Calculations on Cs1 S3 Ta1 (P6₃/mmc) with r²SCAN with spin-orbit coupling yield an E_inv (r2SCAN, negative for inverted bands) of 0.07 eV.
With PBEsol, we obtain for Tc4 Ti1 V1 (P4/mmm) a rigidity modulus of 123 GPa and a Young's modulus of 322 GPa.
With PBEsol, we obtain for Sc7ZrO4 (R3m) an E_f of -2.0 eV atom⁻¹.
Calculations on Bi2Te (P-3m1) with r²SCAN+D4 yield a ρ of 8.52 g/cm^3, an E_hull (compound itself excluded from the hull) of 6 meV/atom and a N(EF) of 0.042 per eV per atom.